Calculated properties

Formula	System	Functional	Intrinsic atomic orbital charge on Sn [e]	Mean intrinsic atomic orbital charge per acetate ligand [e]	Mean intrinsic atomic orbital charge per water ligand [e]	Mean intrinsic atomic orbital charge per hydroxide ligand [e]	Intrinsic atomic orbital charge on the most positive H [e]
[Sn(C2H3O2)2(OH)2(H2O)2] species in an aqueous medium	octahedral, singlet, ligand bound by 2 carboxyl O; ligand, in any protonation state: acetate	ωB97M-V/SMD//B3LYP-D4 with no outer waters	1.97	-0.54	0.11	-0.55	0.439